Computed values

RPA@r2SCAN gives Co2NiPtB4 [Cm] (remark: doubtful: the cell and its end members may not have kept one structure) an E_mix (ref. CoNiB2 and CoPtB2, both C2/m) of 10.93 meV per atom.